First-principles data

Formula, Case, Theory, Remark, gas-phase electronic component of the free-energy barrier at 25 °C [kJ/mol], Implicit solvation contribution to the free energy barrier at 25 °C [kJ/mol], ΔZPE term of the free-energy barrier ΔG‡ at 25 °C [kJ/mol], Thermal enthalpy term ΔH‡_therm of the Gibbs energy of activation at 25 °C [kJ/mol], Entropic barrier −TΔS‡ at 25 °C [kJ/mol]
the aqueous cleavage of the Hf-O bond of Hf(OH)3-OHf(OH)3 (a cluster model of HfO2) by HF with H3O⁺, "3 further explicit waters, etchant at 1 mol/L, its parts already together, a path on which the metal first binds the new group", ωB97M-V/SMD//B3LYP-D4, "this method missed its lab check; the metal has fewer neighbors than in many solids, so may react far more easily than its film; the metal may hold too few waters; ωB97M-V's barriers on metals are below measured ones; forms with a further bridge, which can be much lower, were left out", 65.1, -12.1, -2.9, -0.9, 2.4